DFT (r2SCAN) gives SnS-structured monolayer SnSe (at +2% biaxial strain, in a form with the polar displacement turned along the zigzag axis, on the polar form's lattice) (remark: not checked against measurements) an energy relative to the polar form of 185.97 meV per 4-atom cell.
r2SCAN+rVV10 gives polar orthorhombic (Pca21) Hf0.5Zr0.5O2 with Gd on 6.25% of the cation sites, Ge on 3.12% of the cation sites and compensating vacancies on 1.56% of the O sites (stress-free, one quasi-random Zr15Hf14Gd2GeO63 cell, uniform polarization reversal with oxygen crossing the cation planes, through Pbcm) (remark: 4f levels left out) a volume per cation site (at the transition state) of 33.11 Å³ and a calculated band gap (at the transition state) of 3.9 eV.